First-principles data

Crystal	System	Method	Remark	Average transverse effective charge Z*T of Al [e]	Average transverse effective charge Z*T of Hf [e]	Average transverse effective charge Z*T of O [e]
Al-doped, O-deficient tetragonal HfO2 (P42/nmc) with Al on 6.25% of cation sites and compensating vacancies on 1.56% of O sites	lattice-matched to the polar phase's (111) plane under +1% biaxial strain, own minimum-energy orientation, cation disorder from a single Hf30Al2O63 SQS	r²SCAN+rVV10	the tetragonal cell is distorted, and is tetragonal only on average	3.09	5.17	-2.56